First-principles data

We ran WC on hcp copper and found that its density of electronic states g(E) within roughly 0.2 eV on either side of the Fermi level is 0.328 states/eV per atom and its average Fermi velocity is 9.538 10⁵ m/s. We ran r2SCAN+D3(BJ) on a 2D sheet of 3R-niobium disulfide (number of layers: 2) and found that its density of electronic states g(E) within roughly 0.2 eV on either side of the Fermi level is 0.918 states/eV per atom.